r2SCAN+SOC predicts that orthorhombic BaPbO<sub>3</sub> (remark: The undoped crystal's own electrons and holes change the coefficient by 10 μV/K or more up to 10¹⁸ per cm³ at 300 K, up to 10²⁰ at 600 K and up to 10²⁰ at 900 K, and the second set's often at heavier doping and lower temperature too. Those values, of which some even have their sign reversed, hang on the gap, and on giving electrons and holes the same relaxation time. r2SCAN usually makes a gap too narrow. HSE06 gives these bands a gap of 0.49 eV) has a undoped Seebeck coefficient (c, 300 K) of -72 μV/K, a undoped Seebeck coefficient (c, 600 K) of -73 μV/K and a undoped Seebeck coefficient (c, 900 K) of -79 μV/K.